DFT results

According to DFT (PBEsol), As6 N1 P1 Sn4 Zn4 in P1, No. 1 has a formation energy of -0.09 eV/atom.

At the r2SCAN meta-GGA level, ordered Si0.5Ge0.5 in Pmma, No. 51 shows a cell length a of 3.920 Å, a b lattice parameter of 3.925 Å and a c-axis length of 5.546 Å.

According to HSE06@PBE, a two-dimensional structure of ordered Sb2S0.5Se0.5Te2 in Cm, No. 8 (1-layer slab) has a calculated band gap of 1.17 eV.

At the r2SCAN meta-GGA level, Au1 Ga1 Pd1 Pt1 in P4mm, No. 99 shows an average DOS within approximately ±0.4 eV of the Fermi level of 0.259 states/eV per atom.

At the r2SCAN meta-GGA level, Cu2CdAlTe4 in Fmm2 shows a calculated band gap of 0.00 eV.

At the PBEsol+DMFT level, a (001)-oriented slab of Ag1 Mn1 Sn1 Te3 (slab thickness of about 9 Å, indexed in the ordered cell, Te atoms nearest the surface replaced with S) shows a largest screened d-shell local moment in the paramagnetic phase of 4.366 μ_B and a highest instantaneous on-site magnetic moment of the d electrons of 4.444 μ_B.

At the MACE-MPA-0 (machine-learned potential) level, Pt2Co3NiCu6 in Cm shows a formation energy of 0.02 eV/atom.

At the r2SCAN meta-GGA level, a (10-10)-oriented surface of Ag1 Al1 Y1 in P-62m, No. 189 (film thickness 12.4 Å) shows a WF of 3.17 eV.

According to r2SCAN meta-GGA, a neutral O vacancy (V_O) (next to 2 Cd and 2 Zn) in Cd1 Mg1 O3 Zn1 in P-4m2, No. 115 (48-atom simulation cell) has an average displacement of first-nearest-neighbor atoms away from the defect site of -0.194 Å and a maximum host-atom displacement of 0.325 Å.

In experiments on Sn (phase not stated), the work function is 4.42 eV (polycrystal, not well substantiated, contact potential difference). According to HSE06 hybrid DFT, the (11-20) surface of hcp Sn in P63/mmc (8.4 Å film) has a WF of 4.02 eV.

At the GAM level, a (010)-oriented surface of Co7 Rh3 in Amm2, No. 38 (film thickness 12.8 Å) (remark: doubtful: it includes the strain energy of another functional's geometry) shows a surface energy per unit area of 2.28 J/m2.

According to r2SCAN meta-GGA, Al1 In2 Pd1 Rh2 Zr3 in Amm2, No. 38 has an average DOS within approximately ±0.4 eV of the Fermi level of 0.469 states/eV per atom.

At the DFT-LDA level, Ca10 Pb1 Sb5 in C2/m, No. 12 (pair in the close arrangement) (remark: doubtful: it includes the strain energy of another functional's geometry) shows a pair interaction energy (negative = attractive) of -0.043 eV.

According to r2SCAN meta-GGA, Ag3 Al5 Cu2 in Cm, No. 8 has a cell length a of 9.921 Å, a b lattice parameter of 2.860 Å and a c-axis length of 10.77 Å.

Experiment gives undoped ZnO (phase not stated) a band gap of 3.44 eV (direct, extrapolated to 0 K). According to HSE06 hybrid DFT, Zn-site Ca (Ca_Zn) in B1 zinc oxide (3.7% Ca substitution) has a calculated maximum bandgap in the neighbourhood of the Fermi energy of 2.783 eV and a calculated electronic gap between occupied and empty levels of 2.783 eV.

At the DFT (PBEsol) level, a (100)-oriented surface of ordered PbSe0.5Te0.5 in I41/amd, No. 141 (film thickness 6.3 Å) shows a surface energy per unit area of 0.16 J/m2.

According to DFT-LDA, Te-site Se (Se_Te) (site 6 of 7) in ordered W0.5Mo0.5S0.25Te1.75 in P1, No. 1 (substituted fraction x = 1/14) has a calculated maximum bandgap in the neighbourhood of the Fermi energy of 0.636 eV and a calculated electronic gap between occupied and empty levels of 0.636 eV.

According to optB88-vdW, Zn-site Al (Al_Zn) (site 1 of 2) in Cd1 Mg1 O6 Zn4 in P3, No. 143 (substituted fraction x = 1/12) (remark: doubtful: it includes the strain energy of another functional's geometry) has a ΔE_sub of -3.33 eV.

In the lab, V (Im-3m) shows a work function of 4.44 eV (contact potential). At the HSE12 level, a (111)-oriented surface of body-centered cubic vanadium (film thickness 7.7 Å) shows a WF of 4.05 eV.

According to PBEsol+DMFT, Ga3 Ni1 Sc3 Si2 in P31m, No. 157 has a largest screened d-shell local moment in the paramagnetic phase of 0.068 μ_B and a highest instantaneous on-site magnetic moment of the d electrons of 0.999 μ_B.

According to DFT (PBEsol), Au1 Pt1 in P4/nmm, No. 129 has a cell length a of 2.802 Å, a c-axis length of 8.142 Å, a density of 20.37 g/cc, a ⟨d_NN⟩ of 2.783 Å and a shortest interatomic distance of 2.765 Å.

At the r2SCAN meta-GGA level, Al-site Te (Te_Al) in pseudobrookite-type aluminum titanate (substituted fraction x = 1/12) shows a cell length a of 3.625 Å, a b lattice parameter of 9.508 Å, a c-axis length of 9.837 Å, a mean dopant-site bond length (CN = 6) of 2.142 Å and a volumetric strain based on volume per atom of 4.377 %.

According to rVV10, a two-dimensional structure of molybdenum ditelluride in P-6m2, No. 187 (1-layer slab) has an energy of cleavage of 0.31 J/m2.

According to MACE-MPA-0+D3(BJ) (machine-learned potential), neutral antisite Te on the Se sublattice (Te_Se) in Ge1 Se1 Te1 in C2, No. 5 (36-atom cell, μ_i = μ_i(pure element)) has a defect formation energy of 0.48 eV.

At the HISS level, the (100) surface of CrRu3 in Imm2 (4.0 Å film) shows a WF of 4.24 eV.

At the r2SCAN meta-GGA level, Pt-site Zn (Zn_Pt) in Hf4 Pd1 Pt1 in P4/mmm, No. 123 (substituted fraction x = 1/4) shows an average DOS within approximately ±0.4 eV of the Fermi level of 0.604 states/eV per atom.

At the HSE06 hybrid DFT level, Nb-site Ti (Ti_Nb) in Mo1 Nb2 Zn1 in P4/mmm, No. 123 (substituted fraction x = 1/16) shows an average DOS within approximately ±0.4 eV of the Fermi level of 0.409 states/eV per atom.

At the HSE06 hybrid DFT level, a (100)-oriented surface of Ca2 In3 in Fdd2, No. 43 (film thickness 5.4 Å) shows a calculated band gap of 0.00 eV.

At the HISS level, a (100)-oriented surface of Co2 Pt1 Rh1 in I-4m2, No. 119 (film thickness 5.5 Å) shows an average DOS within approximately ±0.2 eV of the Fermi level of 0.242 states/eV per atom and a largest local magnetic moment (spin contribution) of 2.492 μ_B.

According to SG4, a (010)-oriented surface of B1 Rh2 in Pnma, No. 62 (film thickness 3.8 Å) has an average DOS within approximately ±0.2 eV of the Fermi level of 1.466 states/eV per atom.

According to DFT (PBEsol), C1 In2 La6 O1 in Fm-3m, No. 225 has an average DOS within approximately ±0.4 eV of the Fermi level of 0.593 states/eV per atom.

According to rev-vdW-DF2, Pd-site Au (Au_Pd) in Ge1 Ni3 Pd1 Si3 in R3, No. 146 (substituted fraction x = 1/4) (remark: doubtful: it includes the strain energy of another functional's geometry) has a ΔE_sub of 1.88 eV.